Computed values

PBEsol on rescaled r2SCAN geometries gives an isolated 0.43 nm thick (0001) slab of hexagonal tungsten carbide in #187 (3 atomic layers, both faces W-terminated, 300 K, current along [11-20]) (remark: not checked against measurements; very sensitive to the Fermi level) a ballistic conductance normalised to width of 3.56 G₀/nm, a ballistic Landauer conductance per cross-sectional area G/A of 0.650 ×10¹⁵ S/m², a ballistic conductance per unit area relative to bulk of 2.14 and a fraction of bulk conductivity at the same constant scattering time of 2.35.
DFT-r2SCAN predicts that an isolated 0.56 nm thick (001) slab of orthorhombic nickel monosilicide in #62 (8 atomic layers, both faces Si-terminated and cut 0.59 Å above the next Ni layer, 300 K, current along [010]) (remark: not checked against measurements; a slightly lower magnetic state may exist) has a ballistic conductance normalised to width of 6.47 G₀/nm, a ballistic Landauer conductance per cross-sectional area G/A of 0.900 ×10¹⁵ S/m², a ballistic conductance per unit area relative to bulk of 1.59 and a fraction of bulk conductivity at the same constant scattering time of 1.32.
DFT-r2SCAN gives an isolated 0.66 nm thick (100) slab of cubic cobalt monosilicide in #198 (12 atomic layers, both faces Co/Si-terminated and cut 0.87 Å above the next Co/Si layer, 300 K, current along the more conductive in-plane <100> axis) (remark: not checked against measurements; magnetic here, unlike the bulk, perhaps spuriously; functionals differ widely on its moments) a ballistic conductance normalised to width of 3.45 G₀/nm, a ballistic Landauer conductance per cross-sectional area G/A of 0.407 ×10¹⁵ S/m², a ballistic conductance per unit area relative to bulk of 6.19, a fraction of bulk conductivity at the same constant scattering time of 10.6 and a majority-spin fraction of the ballistic conductance of 58 %.
DFT-r2SCAN gives a free-standing 0.87 nm thick (111) film of TiSi2 in Fddd (with a the shortest axis and c the longest, 14 atomic layers, both faces Si-terminated and cut 0.28 Å above the next Si layer, 300 K, current along [10-1]) (remark: not checked against measurements; partly reconstructed from the ideal cut) a Sharvin conductance per unit width with EF shifted by -0.2 eV of 5.00 G₀/nm, a Sharvin conductance per unit width with EF shifted by -0.1 eV of 4.49 G₀/nm, a Sharvin conductance per unit width with EF shifted by +0.1 eV of 4.31 G₀/nm and a Sharvin conductance per unit width with EF shifted by +0.2 eV of 4.14 G₀/nm.
PBEsol + non-self-consistent spin-orbit coupling gives an isolated 1.36 nm thick (111) slab of cubic platinum in #225 (6 atomic layers, 300 K, current along [10-1]) (remark: not checked against measurements) a ballistic conductance normalised to width of 26.8 G₀/nm, a ballistic Landauer conductance per cross-sectional area G/A of 1.53 ×10¹⁵ S/m², a ballistic conductance per unit area relative to bulk of 0.869 and a fraction of bulk conductivity at the same constant scattering time of 0.750.
RPBE on rescaled r2SCAN geometries predicts that an isolated 1.24 nm thick (111) slab of cubic nickel disilicide in #225 (12 atomic layers, both faces Si-terminated and cut 0.78 Å above the next Ni layer, with 8 H atoms/nm² adsorbed in an ordered layer on the top face, 300 K, current along [1-21]) (remark: not checked against measurements) has a ballistic conductance normalised to width of 8.12 G₀/nm, a ballistic Landauer conductance per cross-sectional area G/A of 0.498 ×10¹⁵ S/m², a ballistic conductance per unit area relative to bulk of 0.802, a fraction of bulk conductivity at the same constant scattering time of 0.706 and a ballistic conductance normalized to the clean-film value in the same crystallographic direction of 0.902.
PBEsol on rescaled r2SCAN geometries gives an isolated 0.78 nm thick (001) slab of tetragonal molybdenum disilicide in #139 (6 atomic layers, both faces Si-terminated and cut 1.29 Å above the next Mo layer, 300 K, current along [110]) (remark: not checked against measurements; very sensitive to the Fermi level) a ballistic conductance normalised to width of 4.15 G₀/nm, a ballistic Landauer conductance per cross-sectional area G/A of 0.412 ×10¹⁵ S/m², a ballistic conductance per unit area relative to bulk of 3.39 and a fraction of bulk conductivity at the same constant scattering time of 2.62.
PBEsol + non-self-consistent spin-orbit coupling on rescaled r2SCAN geometries predicts that a free-standing 0.69 nm thick (100) film of TaAs in I41md (4 atomic layers, 300 K, current along [001]) (remark: not checked against measurements; very sensitive to the Fermi level) has a Sharvin conductance per unit width with EF shifted by -0.2 eV of 1.77 G₀/nm, a Sharvin conductance per unit width with EF shifted by -0.1 eV of 1.20 G₀/nm, a Sharvin conductance per unit width with EF shifted by +0.1 eV of 1.60 G₀/nm and a Sharvin conductance per unit width with EF shifted by +0.2 eV of 2.34 G₀/nm.
RPBE on rescaled r2SCAN geometries predicts that an isolated 0.84 nm thick (10-10) slab of hexagonal molybdenum phosphide in #187 (6 atomic layers, unlike faces with the top one P-terminated, with 9.7 N atoms/nm² adsorbed in an ordered layer on the top face, 300 K, current along [1-210]) (remark: not checked against measurements) has a Sharvin conductance per unit width with EF shifted by -0.2 eV of 6.43 G₀/nm, a Sharvin conductance per unit width with EF shifted by -0.1 eV of 5.77 G₀/nm, a Sharvin conductance per unit width with EF shifted by +0.1 eV of 5.60 G₀/nm and a Sharvin conductance per unit width with EF shifted by +0.2 eV of 5.50 G₀/nm.
PBEsol + non-self-consistent spin-orbit coupling on rescaled r2SCAN geometries gives an isolated 0.99 nm thick (001) slab of orthorhombic Ru2 Si1 in #62 (16 atomic layers, both faces Si-terminated and cut 0.24 Å above the next Ru layer, 300 K, current along [010]) (remark: not checked against measurements) a ballistic conductance normalised to width of 8.94 G₀/nm, a ballistic Landauer conductance per cross-sectional area G/A of 0.705 ×10¹⁵ S/m², a ballistic conductance per unit area relative to bulk of 0.968 and a fraction of bulk conductivity at the same constant scattering time of 0.824.
RPBE on rescaled r2SCAN geometries gives an isolated 1.04 nm thick (100) slab of cubic ruthenium aluminide in #221 (7 atomic layers, both faces Al-terminated, with 5.6 N atoms/nm² adsorbed in an ordered layer on the top face, 300 K, current along [010]) (remark: not checked against measurements) a Sharvin conductance per unit width with EF shifted by -0.2 eV of 10.3 G₀/nm, a Sharvin conductance per unit width with EF shifted by -0.1 eV of 8.90 G₀/nm, a Sharvin conductance per unit width with EF shifted by +0.1 eV of 7.08 G₀/nm and a Sharvin conductance per unit width with EF shifted by +0.2 eV of 6.52 G₀/nm.
RPBE on rescaled r2SCAN geometries predicts that an isolated 0.61 nm thick (111) slab of cubic cobalt disilicide in #225 (6 atomic layers, both faces Si-terminated and cut 0.77 Å above the next Co layer, with 8.2 Cl atoms/nm² adsorbed in an ordered layer on the top face, 300 K, current along [1-21]) (remark: not checked against measurements) has a Sharvin conductance per unit width with EF shifted by -0.2 eV of 5.44 G₀/nm, a Sharvin conductance per unit width with EF shifted by -0.1 eV of 4.88 G₀/nm, a Sharvin conductance per unit width with EF shifted by +0.1 eV of 3.58 G₀/nm and a Sharvin conductance per unit width with EF shifted by +0.2 eV of 3.38 G₀/nm.